Relaxed structures from a DFT study of these cases:
- solid Ti(C9H19O4Si2)2(OSiMe3)2 (C9H19O4Si2 has SMILES C[Si](C)(C)OC(=O)C=C([O-])O[Si](C)(C)C); molecular crystal, hypothetical packing copied from the Zr analogue
- gaseous Ti(C9H19O4Si2)2(OSiMe3)2 (C9H19O4Si2 has SMILES C[Si](C)(C)OC(=O)C=C([O-])O[Si](C)(C)C); hypothetical packing copied from the Zr analogue

They can include metastable forms, forms that only their symmetry keeps from distorting, and reference structures, such as a clean host or a free molecule. Many lattices were held, and may come from another functional.

The crystal (TiSi6C24H56O10), relaxed in rev-vdW-DF2 with the lattice free:
{"group": "C2/c", "cell": {"a": 18.893, "b": 11.712, "c": 20.45, "beta": 107.45}, "sites": [["C", "8f", 0.034, 0.0634, 0.1511], ["C", "8f", 0.0516, 0.4646, 0.0973], ["C", "8f", 0.0606, 0.4201, 0.8417], ["C", "8f", 0.0648, 0.1898, 0.9831], ["C", "8f", 0.1097, 0.0922, 0.1678], ["C", "8f", 0.1151, 0.4003, 0.454], ["C", "8f", 0.1207, 0.1021, 0.8644], ["C", "8f", 0.1323, 0.0523, 0.4912], ["C", "8f", 0.1412, 0.2383, 0.6932], ["C", "8f", 0.1418, 0.1664, 0.2217], ["C", "8f", 0.2222, 0.4173, 0.2942], ["C", "8f", 0.2488, 0.1992, 0.3861], ["H", "8f", 0.0115, 0.3778, 0.8071], ["H", "8f", 0.0272, 0.2518, 0.9493], ["H", "8f", 0.0406, 0.1646, 0.0237], ["H", "8f", 0.0475, 0.4601, 0.564], ["H", "8f", 0.0634, 0.3894, 0.0699], ["H", "8f", 0.0816, 0.1551, 0.8253], ["H", "8f", 0.0864, 0.3602, 0.8837], ["H", "8f", 0.0994, 0.4774, 0.1435], ["H", "8f", 0.1009, 0.4349, 0.8132], ["H", "8f", 0.1012, 0.3241, 0.4793], ["H", "8f", 0.1047, 0.1891, 0.6502], ["H", "8f", 0.1062, 0.0722, 0.5314], ["H", "8f", 0.1178, 0.2333, 0.0079], ["H", "8f", 0.1214, 0.3273, 0.6887], ["H", "8f", 0.13, 0.4693, 0.4924], ["H", "8f", 0.1338, 0.0257, 0.8388], ["H", "8f", 0.1342, 0.1307, 0.4621], ["H", "8f", 0.1352, 0.2022, 0.741], ["H", "8f", 0.144, 0.0526, 0.14], ["H", "8f", 0.1613, 0.4146, 0.2802], ["H", "8f", 0.1646, 0.3802, 0.4383], ["H", "8f", 0.1719, 0.1523, 0.8855], ["H", "8f", 0.19, 0.0251, 0.5162], ["H", "8f", 0.1903, 0.2, 0.3848], ["H", "8f", 0.2182, 0.2564, 0.5672], ["H", "8f", 0.232, 0.3903, 0.6101], ["H", "8f", 0.2385, 0.4618, 0.2534], ["H", "8f", 0.2426, 0.4692, 0.3412], ["O", "8f", 0.0105, 0.0155, 0.6011], ["O", "8f", 0.0126, 0.1043, 0.3214], ["O", "8f", 0.0198, 0.3401, 0.3206], ["O", "8f", 0.1068, 0.2162, 0.2592], ["O", "8f", 0.2148, 0.1875, 0.2375], ["Si", "8f", 0.0356, 0.4438, 0.3782], ["Si", "8f", 0.0791, 0.0623, 0.9334], ["Si", "8f", 0.2394, 0.2309, 0.6921], ["Ti", "4e", 0, 0.2392, 0.25]]}

A free molecule (24 C, 56 H, 10 O, 6 Si and 1 Ti atoms), relaxed in rev-vdW-DF2:
97
pbc="F F F"
H 0.449 -4.232 0.985
H -0.146 0.921 -4.282
H -1.301 -1.083 4.752
H -2.971 -0.472 4.77
H -1.863 -0.002 3.446
H -4.919 -1.433 2.322
H -4.311 -2.712 1.24
H -3.612 -1.071 1.164
H -3.639 -4.56 3.663
H -4.227 -3.339 4.819
H -2.57 -3.974 4.961
H 2.247 -2.392 -3.748
H 3.8 -1.524 -3.752
H 2.392 -0.844 -2.885
H 5.331 -3.987 -2.583
H 3.805 -4.897 -2.695
H 4.678 -4.813 -1.145
H 3.781 -0.787 -0.046
H 5.309 -1.201 -0.866
H 4.723 -2.21 0.481
H 1.093 4.9 -1.409
H 2.636 5.113 -0.55
H 1.54 3.778 -0.094
H 4.872 2.681 -0.947
H 4.426 1.375 -2.073
H 3.551 1.556 -0.527
H 4.032 3.571 -4.305
H 4.371 4.891 -3.158
H 2.836 4.867 -4.061
H -1.851 -3.607 -2.428
H -3.456 -3.791 -1.685
H -2.223 -2.755 -0.911
H -4.38 -1.319 -5.07
H -4.948 -2.803 -4.265
H -3.355 -2.775 -5.06
H -3.939 -0.124 -0.993
H -5.32 -1.111 -1.536
H -4.812 0.305 -2.491
H -1.552 3.489 -1.576
H -3.206 4.054 -1.227
H -2.917 2.352 -1.674
H -4.343 1.389 0.931
H -4.62 3.06 1.48
H -3.739 1.915 2.522
H -1.377 3.959 2.697
H -2.233 5.09 1.618
H -0.59 4.538 1.207
H 1.144 -1.419 3.832
H 2.651 -1.001 4.687
H 2.715 -1.708 3.05
H 4.431 0.691 2.042
H 4.367 1.483 3.637
H 3.81 2.355 2.187
H 1.058 2.88 3.555
H 1.571 1.996 5.015
H 0.083 1.517 4.157
O -1.417 -3.073 2.333
O 2.106 -3.339 -0.751
O 1.63 2.318 -3.039
O -1.976 -0.652 -3.426
O -0.883 -1.181 1.267
O 1.146 -1.326 -0.505
O 0.909 1.374 -1.144
O -1.219 -0.26 -1.348
O -1.194 1.511 0.8
O 1.354 0.587 1.468
C -0.644 -2.439 1.435
C 1.179 -2.555 -0.169
C 0.787 1.472 -2.427
C -1.099 -0.05 -2.6
C 0.333 -3.173 0.771
C -0.139 0.782 -3.204
C -2.16 -0.826 4.112
C -4.013 -1.838 1.841
C -3.349 -3.671 4.244
C 2.922 -1.774 -3.134
C 4.403 -4.24 -2.044
C 4.405 -1.622 -0.396
C 1.932 4.36 -0.941
C 4.023 2.106 -1.354
C 3.579 4.234 -3.551
C -2.641 -3.073 -1.876
C -4.061 -2.179 -4.461
C -4.445 -0.535 -1.879
C -2.511 3.207 -1.11
C -3.892 2.233 1.478
C -1.552 4.223 1.642
C 2.16 -1.012 3.7
C 3.837 1.368 2.677
C 1.113 1.882 4.019
Si -2.737 -2.306 3.124
Si 3.454 -2.694 -1.598
Si 2.793 3.247 -2.174
Si -3.278 -1.618 -2.86
Si -2.269 2.768 0.699
Si 2.101 0.704 2.942
Ti 0.029 0.279 0.262

A free molecule (24 C, 56 H, 10 O, 6 Si and 1 Ti atoms), relaxed in rev-vdW-DF2:
97
pbc="F F F"
H 1.874 -0.523 -3.747
H -4.218 -0.249 0.559
H 5.106 -1.523 -0.158
H 5.095 -2.891 0.979
H 3.78 -1.684 1.027
H 2.637 -5.004 0.69
H 1.589 -4.893 -0.745
H 1.472 -3.659 0.54
H 4.027 -4.868 -2.687
H 5.124 -5.079 -1.302
H 5.362 -3.719 -2.427
H 0.497 3.858 -1.18
H -0.234 5.171 -2.141
H 1.33 4.477 -2.632
H -2.098 2.155 -1.469
H -2.663 1.661 -3.086
H -2.9 3.338 -2.541
H 0.239 3.778 -5.459
H -1.353 4.47 -5.057
H -1.231 2.788 -5.63
H -3.772 4.794 3.991
H -4.454 3.163 4.202
H -4.837 4.105 2.74
H -0.876 3.567 4.376
H -0.361 2.203 3.34
H -1.616 1.963 4.588
H -1.035 3.835 0.764
H -1.61 5.246 1.693
H -2.685 4.465 0.506
H -2.887 -0.857 -4.022
H -1.826 -2.101 -4.725
H -1.18 -0.982 -3.5
H -4.397 -4.416 -2.132
H -3.853 -4.389 -3.826
H -4.916 -3.1 -3.212
H -0.288 -3.287 -1.637
H -0.862 -4.518 -2.799
H -1.449 -4.537 -1.117
H -1.105 -0.544 4.641
H -2.108 -1.998 4.885
H -2.508 -0.849 3.581
H -2.406 -3.162 1.491
H -1.967 -4.337 2.756
H -0.929 -4.147 1.322
H 1.528 -3.606 3.171
H 0.519 -3.766 4.63
H 1.472 -2.284 4.362
H 4.547 2.772 -0.425
H 2.946 2.54 -1.176
H 3.926 1.127 -0.719
H 1.515 4.237 1.007
H 3.083 4.573 1.78
H 1.757 3.857 2.731
H 3.58 1.46 3.565
H 4.933 2.177 2.653
H 4.417 0.506 2.316
O 2.77 -2.24 -2.042
O 0.44 1.583 -3.445
O -3.225 1.733 1.872
O -3.175 -1.87 -1.119
O 1.592 -1.158 -0.478
O 0.383 1.118 -1.251
O -1.227 1.156 1.049
O -1.179 -0.967 -0.623
O 0.053 -1.213 1.838
O 1.541 1.112 1.272
C 1.944 -1.232 -1.718
C 0.773 0.779 -2.417
C -2.491 0.896 1.121
C -2.436 -0.987 -0.42
C 1.544 -0.356 -2.725
C -3.14 -0.148 0.467
C 4.452 -2.243 0.36
C 2.168 -4.302 -0.018
C 4.601 -4.33 -1.917
C 0.345 4.235 -2.202
C -2.204 2.483 -2.513
C -0.741 3.554 -5.01
C -4.041 3.866 3.462
C -1.224 2.668 3.839
C -1.909 4.275 1.266
C -2.069 -1.559 -3.796
C -4.073 -3.757 -2.952
C -1.159 -3.878 -1.951
C -1.676 -1.33 4.121
C -1.56 -3.603 2.042
C 0.868 -3.057 3.862
C 3.639 2.147 -0.415
C 2.243 3.86 1.742
C 4.056 1.514 2.573
Si 3.48 -3.273 -0.862
Si -0.555 2.97 -3.245
Si -2.548 3.138 2.606
Si -2.57 -2.763 -2.456
Si -0.572 -2.283 2.94
Si 2.843 2.14 1.285
Ti 0.311 0.005 0.52
